Simulation summary

bare Ag(111), ordered monolayer of the thiol C6H5F9S (R-SH → RS* + ½ H2, R = 1H,1H,2H,2H-perfluorohexyl); r²SCAN+rVV10 on rev-vdW-DF2 geometries (remark: not checked against measurements; without the metal adatoms that real thiolates bind; a small difference, which magnifies errors); reaction energy ΔEr per molecule inserted into the monolayer (from 2.32 to 2.78 molecules/nm², negative if downhill): -1.2 eV; reaction energy ΔEr per molecule inserted into the monolayer (from 2.78 to 3.47 molecules/nm², negative if downhill): -1.3 eV
LaPt5 (space group P6/mmm), r2SCAN structure; r²SCAN + SOC; Fermi velocity averaged over the Fermi surface: 4.58 ×10⁵ m/s
clean Si(001)-(2×1) with one subsurface C atom just below the reaction site, reaction Si2H6(g) → Si2H5* + H* (dissociative adsorption) at the two atoms of one dimer (bare Si and bare Si), 2.36 nm² slab cell; RPBE//r²SCAN+rVV10 (remark: r2SCAN+rVV10 missed its lab check on barriers); surface reaction barrier from the adsorbed reactant, E_act: 0.06 eV; transition-state energy relative to the separated reactants: 0.23 eV; reverse activation energy: 1.95 eV; overall barrier height, largest energy difference between any state and a later, higher one: 0.23 eV
Al(C2H5)Cl2 adsorbed on Al/Co-terminated CoAl(110); rev-vdW-DF2 (remark: this method missed its lab check on binding energies; some starts fell apart, so it may be short-lived); harmonic-oscillator adsorption free energy at 10 Pa, 200 °C: -0.53 eV; harmonic-oscillator adsorption free energy at 10 Pa, 300 °C: -0.27 eV; harmonic-oscillator adsorption free energy at 10 Pa, 400 °C: -0.01 eV
HfZrO4 (space group Pc), Ta_Hf defect, atomically ordered alloy, global-minimum geometry for each charge state q; DD-r²SCAN (remark: not checked against measurements); defect relaxation volume in charge state -1 at EF = E_VBM: 1.7 Å3; relaxation volume in charge state -1 with the Fermi level at the conduction band minimum: -0.4 Å3
gas-phase ion-pair formation e⁻ + nPrSH → C2H5⁺ + CH2SH⁻ + e⁻, parent molecule: 1-propanethiol; B2GP-PLYP-D3(BJ)//ωB97X-D3(BJ) (remark: not checked against measurements); 0 K thermochemical threshold energy: 11.02 eV
a single Mo adatom on one layer of pseudomorphic Ag on Ru(0001); r²SCAN+rVV10 (remark: not checked against measurements; the added element's arrangement is assumed); adatom migration barrier for hopping in the most favorable direction: 0.020 eV
gaseous 1-dimethylamino-2-propanol (Hdmap), C atom (bonded to H, O and 2 C), free gas-phase molecule; r²SCAN on r²SCAN+rVV10 geometries; Bader charge on C in the ground state: 0.66 e; final-state Bader charge of C, including the core-hole charge: -0.54 e
α-cristobalite SiO2(101) with a single-silanol density of 4.9 nm⁻², band of the O-H stretch of hydrogen-bonded OH bonded to Si (the 3rd highest in wavenumber of 3 such; one mode per cell) at the reacting site after the step O-H* + Si(nPr)(OMe)3 → O-Si(nPr)(OMe)2* + MeOH, lateral cell size 1.6 nm²; PBEsol (remark: the product may have lower forms); mean internuclear distance r of the bonds taking part in the stretch: 1.006 Å
Br atom elimination from IrClBr2 upon gas-phase electron capture to leave the IrClBr⁻ anion; CCSD(T)//ωB97X-D3(BJ) (remark: not checked against measurements); 0 K thermochemical threshold energy: -1.13 eV
hexagonal La2O3 (space group P-3m1), Cr_La defect, Δμi = 0 for all elements, relative to the elemental phases; rev-vdW-DF2 with HSE06 band edges (remark: not checked against measurements); formation energy (EF = Eg/2): 4.74 eV; most stable charge state with the Fermi level at midgap: 1 e
isolated neutral He–Cs diatomic system, putative electronic ground state; scalar-relativistic r²SCAN; energy of the highest occupied orbital at an internuclear distance of 1.4 Å: -2.37 eV; energy of the highest occupied orbital at an internuclear distance of 1.5 Å: -2.31 eV; energy of the highest occupied orbital at an internuclear distance of 1.6 Å: -2.27 eV; energy of the highest occupied orbital at an internuclear distance of 1.8 Å: -2.21 eV; energy of the highest occupied orbital at an internuclear distance of 2 Å: -2.19 eV; energy of the highest occupied orbital at an internuclear distance of 2.2 Å: -2.18 eV
gaseous Nb(OEt)4, name: tetraethoxoniobium; ωB97M-V without VV10//ωB97X-D3(BJ); dipole moment: 0.11 D
2H-MoS2, Ce_Mo defect, under the most favourable growth conditions for the dopant, Δμ_Ce = -6.04 eV and Δμ_Mo = -2.77 eV relative to the elemental phases; r²SCAN+rVV10 with HSE06 band edges (remark: not converged with the cell's size; a lower state may be missing; not checked against measurements); formation energy at the VBM for charge state 0: 4.19 eV
[Al(H2O)6]³⁺(aq) + C2H6O2(aq) ⇌ [Al(C2H6O2)(H2O)5]³⁺(aq) + H2O, ligand, in any protonation state: ethylene glycol; PBE0-D3(BJ)/SMD//B3LYP-D4 with 12 explicit outer waters (remark: the same calculation in ωB97M-V/SMD missed its lab check; the method's mean absolute error on like measurements is 2.2 log units); base-10 logarithm of the binding constant K at 25 °C: -1.3
a-In-Ga-Zn-O (In:Ga:Zn = 2:1:2) containing an H_i defect, H bound to Zn/In at 1.79/1.83 Å, q = -1, no O closer to H than the one at 2.50 Å; r²SCAN (remark: a learned potential made the glass; this method's wavenumbers just missed their lab check); harmonic ν_max of H: 1645 1/cm; H Bader charge: -0.46 e
polar orthorhombic (Pca21) HfO2 with Ga on 12.5% of the cation sites and Nb on 12.5% of the cation sites, stress-free, one quasi-random Hf24Ga4Nb4O64 cell, uniform polarization reversal with the polar and spacer layers swapping roles; r²SCAN+rVV10 (remark: this method missed its lab check; real films switch at far lower fields); Ec (intrinsic, max. path slope, forward): 10.2 MV/cm; intrinsic Ec from the steepest slope of the path (backward): 7.0 MV/cm
ligand-exchange pathway from TiF4 + SiH2Cl2 to TiHF3 + SiHCl2F in the gas phase; ωB97X-D3(BJ); ΔS‡ (298 K, 1 bar, singlet path, vs. separated reactants): -163.6 J/(mol K); zero-point energy correction to the activation enthalpy from separated reactants (singlet pathway): 6.4 kJ/mol
InGaZnO4 (amorphous, low density, 5.53 g/cm³), O atom (bonded to 1 Ga and 2 Zn; 3.62 Å from the defect) at an O vacancy holding two H (charge +2; as one H on metal and a hydroxyl; the missing O was bonded to 2 In and 2 Zn; nearest metals In at 1.9 Å, In at 2.1 Å, Zn at 2.4 Å, Zn at 3.1 Å and Ga at 3.6 Å); HSE06 on r²SCAN geometries (remark: such values missed their lab check; a learned potential made the glass; the sign means little, as η is near 1); oxygen-17 quadrupolar coupling C_Q: -4.11 MHz
MgCu2-type BaPd2, cell and coordinates from the r²SCAN meta-GGA; PBEsol + Boltzmann transport with a constant mean free path (remark: the same calculation in r2SCAN missed its lab check; the mean Hall coefficient's sign depends on the scattering that is assumed); ordinary low-field Hall coefficient RH at 295 K (negative for electrons): -35.6 ×10⁻¹⁰ m³/C
Σ27 (115)[1-10] symmetric tilt grain boundary in fcc Cu; PBEsol (remark: the same calculation in r2SCAN missed its lab check; may depend on the cell's size); grain-boundary energy, γGB: 0.784 J m⁻²
amorphous In-Ga-Zn oxide (In:Ga:Zn = 3:2:1), Ga atom (bonded to 4 O; to 5 O without the defect; 2.32 Å from the defect) at an O vacancy (charge +2; the missing O was bonded to 2 In and 1 Ga; nearest metals In at 2.2 Å, Ga at 2.3 Å, In at 2.6 Å, In at 3.0 Å and Ga at 3.4 Å); r²SCAN (remark: such values missed their lab check; a learned potential made the glass); ⁷¹Ga NMR quadrupolar coupling parameter C_Q: -12.3 MHz; asymmetry parameter of the nuclear quadrupole interaction: 0.12
Si(100)-(2×1) surface with every surface dimer terminated by one H per atom, removal of one surface atom as SiH(g), lateral cell area of 1.18 nm²; r²SCAN+rVV10 (remark: not checked against measurements; an upper bound); removal energy of the most easily removed site found, with surface species providing any ligands: 6.92 eV
CuAl2 (space group I4/mcm), Fe_Cu defect, rich limits from the elemental reference phases or the onset of spontaneous vacancy formation, neglecting secondary compound phases; r²SCAN (remark: not checked against measurements); Fe impurity formation energy in the Cu-rich limit, referenced to bulk Fe: 0.27 eV; Fe impurity formation energy in the Al-rich limit, referenced to bulk Fe: -0.22 eV
(0001) surface of β-Si3N4 with NH2 and NH coverages of 6.0 and 6.0 nm⁻², C atom (in C8H10O2Ru; bonded to 3 C and Ru; one of 2 alike) of the adsorbed product of the step Ru(dmbd)(CO)3 → Ru(dmbd)(CO)2* + CO (dmbd = 2,3-dimethylbutadiene), adsorbate coverage of 0.67 per nm²; PBEsol ΔSCF on r²SCAN+rVV10 geometries (remark: not checked against measurements; the product may have lower forms); core-level C 1s binding-energy shift (relative to C bonded to 3 C and Ru in gaseous Ru(dmbd)(CO)3): -2.05 eV
Y2MgGe2 (space group P4/mbm), cell and coordinates from the r²SCAN meta-GGA; PBEsol + Boltzmann transport with a constant mean free path (remark: not checked against measurements); orbital contribution to the transverse MR ratio (3-axis avg., B·λ = 100 T·nm): 2.2 %; orbital contribution to the transverse MR ratio (3-axis avg., B·λ = 1000 T·nm): 59 %; orbital Δρ∥/ρ0 averaged over three axes at Bℓ = 100 T·nm: 1.1 %; orbital Δρ∥/ρ0 averaged over three axes at Bℓ = 1000 T·nm: 18 %
the gas-phase dissociation GeMe3(OAc)⁻ (in loosely held pieces) → GeMe3 + OAc⁻; ωB97M-V//ωB97X-D3(BJ) (remark: not checked against measurements; the ion is at best metastable); ΔE_diss(0 K): 0.54 eV
Hf0.5Zr0.5O2 (Pca2₁) doped with Si at 6.25% of the cation sublattice, (111)-oriented film at -2% biaxial strain, single Hf15Zr15Si2O64 special quasirandom structure; PBEsol (remark: not checked against measurements); ε∞ (mean): 5.22
TiSi2 (space group Cmcm), site-exchange disorder, degree of long-range order η = 0.50, 1 for perfect order, 0 for a random alloy; r²SCAN on PBEsol geometries (remark: the lattice partly rebuilt itself on relaxing; a cell changed shape, which a film might not allow); DOS at EF: 0.46 states/(eV atom); per-atom energy increase over the pristine crystal: 0.323 eV/atom
NiSi2, type-B ledge (close-packed, with a triangular microfacet as its riser) on the (111)-oriented surface, fluorite structure, unreconstructed, terrace ending in a whole Si-Ni-Si layer, one layer high, from the vicinal (221) surface with terraces 11.0 Å wide, third lowest-energy edge termination in PBEsol at midway chemical potentials, whose least coordinated atom is Si with 4 neighbours, with 1 more Si atom per period than the crystal and its terraces would have; r²SCAN+rVV10 on rescaled PBEsol geometries (remark: such dipoles came out smaller than the few measured ones); step-edge dipole p_step per unit cell along the step (positive if the work function drops): -0.364 D
wurtzite Al0.67Sc0.33N doped with Zn on 6.25% of cation sites and charge-compensated by vacancies on 2.08% of the N sites, zero pressure, one Al29Sc16Zn3N47 SQS, single-domain state; PBEsol (remark: not checked against measurements); elastic constant C11: 272 GPa; elastic constant C12: 138 GPa; elastic constant C13: 123 GPa; elastic constant C33: 175 GPa; elastic constant C44: 85 GPa
CO adsorbed on the bare (111) facet of Al, molecular adsorption, coverage 0.91 nm⁻²; r²SCAN+rVV10; ΔΦ_ads: 0.05 eV